compound  system  functional  remark  q_Si (IAO, ground state) [e]
SiO2 on Si0.75Ge0.25(110) strained to Si  Si atom (bonded to 3 O at 1.62 to 1.64 Å and 1 Si at 2.41 Å; 1.3 Å from the defect's centre; 2.6 Å into the amorphous SiO2 from the interface) at an O vacancy (charge 0; 3.4 Å into the amorphous SiO2 from the interface) in a stack  hybrid DFT (HSE06)  one small model of the interface  1.38
4H-SiC with a nitrided SiO2 dielectric on its polar faces  Si atom (bonded to 3 O at 1.61 to 1.63 Å and 1 Si at 2.46 Å; 1.5 Å from the defect's centre; 3.6 Å into the amorphous SiO2 from the interface at the C face (000-1) of 4H-SiC) at an O vacancy (charge 0; 2.3 Å into the amorphous SiO2 from the interface at the C face (000-1) of 4H-SiC) in a stack  hybrid DFT (HSE06)  one small model of the interface  1.42
GaN(1-100)–SiO2 interface structure  Si atom (bonded to 3 O at 1.61 to 1.66 Å and 1 Ga at 2.52 Å; 2.1 Å from the defect's centre; 1.1 Å into the amorphous SiO2 from the interface) at an N vacancy (charge -1; 0.6 Å into the GaN from the interface) in a stack  hybrid DFT (HSE06)  one small model of the interface  1.43
o-Hf0.5Zr0.5O2(100)/a-SiO2 heterostructure  Si atom (bonded to 3 O at 1.63 to 1.70 Å and 1 Si at 2.40 Å; 1.3 Å from the defect's centre; 0.7 Å into the amorphous SiO2 from the interface) at an O vacancy (charge 0; 1.9 Å into the amorphous SiO2 from the interface) in a stack  hybrid DFT (HSE06)  one small model of the interface; the alloy is an ordered stand-in  1.29
(001)Si/Si4O5N2 structure  Si atom (bonded to 1 P at 2.29 Å and 3 Si at 2.32 to 2.34 Å; bonded to the added P; 2.3 Å into the Si from the interface) at a Si dangling bond (backed by three Si, a model of the Pb1 centre) with P in place of the Si (charge 0; 0.9 Å into the Si from the interface) in a stack  hybrid DFT (HSE06)  one small model of the interface  0.02
HfO2/SiO2 on strained Si0.5Ge0.5(001) with the in-plane lattice constant of Si  Si atom (bonded to 2 O at 1.64 to 1.66 Å, 1 Si at 2.31 Å and 1 Ge at 2.33 Å; bonded to the added O; 0.8 Å into the Si0.5Ge0.5 from the Si0.5Ge0.5/SiO2 interface at the channel's upper face) at a Si dangling bond (backed by one Ge, one O and one Si) with added OH (charge 0; 0.2 Å into the amorphous SiO2 from the Si0.5Ge0.5/SiO2 interface at the channel's upper face) in a stack  hybrid DFT (HSE06)  one small model of the interface; the alloy is an ordered stand-in  1.07
SiO2 with an underlying Si3N4 layer  Si atom (bonded to 1 O at 1.62 Å and 3 N at 1.72 to 1.79 Å; bonded to the added O; 3.1 Å into the amorphous Si3N4 from the interface) at interstitial O (charge 0; 2.4 Å into the amorphous Si3N4 from the interface) in a stack  hybrid DFT (HSE06)  one small model of the interface; atoms move off their sites  1.59
HfO2/SiO2 on Si(001)  Si atom (bonded to 1 H at 1.49 Å, 2 O at 1.63 Å and 1 Si at 2.44 Å; bonded to the added H; 0.5 Å into the amorphous SiO2 from the Si/SiO2 interface at the channel's upper face) at interstitial H (charge 0; spin moment 1 μB; 1.4 Å into the amorphous SiO2 from the Si/SiO2 interface at the channel's upper face) in a stack  hybrid DFT (HSE06)  one small model of the interface  1.15